When AgMg(110) on ZrO2(210) (polar orthorhombic hafnia structure) is calculated with r²SCAN+rVV10, the spacing is 1.65 Å.
When BL Ta2Te is calculated with r²SCAN+rVV10 (remark: this method failed a lab check: work of separation), the work of separation is 0.526 J/m².
We ran r²SCAN+rVV10 with HSE06 band edges on MgB9N(10-11) contacted by RuO2(101) (remark: this method failed a lab check: a barrier's change between two metals on one substrate) and found that its electron barrier is 1.66 eV and its hole barrier is 0.694 eV.
We ran r2SCAN on La2Co3Si5 (Ibam) and found that its formation energy is -0.62 eV per atom.
We ran r²SCAN+rVV10 on Fm-3m BaF2(111) on P-3m1 SnS2(0001) and found that its work of separation is 0.222 J/m², its shortest distance across is 3.02 Å and its interface dipole is -0.0783 eV.
When CdCl2(0001) on top of DyCl3(021) is calculated with r²SCAN+rVV10, the work of separation is 0.118 J/m², the shortest distance across is 3.50 Å and the interface dipole is 0.0342 eV.
When P63mc BeO(10-10) on P-3m1 CaMg2N2(10-11) is calculated with r²SCAN+rVV10, the work of separation is 0.896 J/m², the shortest distance across is 1.60 Å and the interface dipole is 0.740 eV.
When Ir(100) on top of hexagonal GaN(11-20) is calculated with r²SCAN+rVV10 (remark: this method failed a lab check: work of separation), the work of separation is 3.19 J/m².
We ran r²SCAN+rVV10 on Mo(100) on top of NbC(100) and found that its work of separation is 5.63 J/m², its shortest distance across is 2.07 Å and its contact potential is 0.152 eV.
When MoC(11-20) on top of NbPd3(112) is calculated with r²SCAN+rVV10, the work of separation is 4.72 J/m², the shortest distance across is 2.24 Å and the contact potential is -0.676 eV.
We ran r²SCAN+rVV10 with HSE06 band edges on tetragonal GeO2(100) contacted by ScAl3(100) (remark: this method failed a lab check: a barrier's change between two metals on one substrate) and found that its electron barrier is -0.239 eV and its hole barrier is 3.99 eV.
We ran r²SCAN+rVV10 on SnF3(110) on top of FeSe2(010) and found that its work of separation is 0.510 J/m², its shortest distance across is 1.88 Å and its interface dipole is 1.86 eV.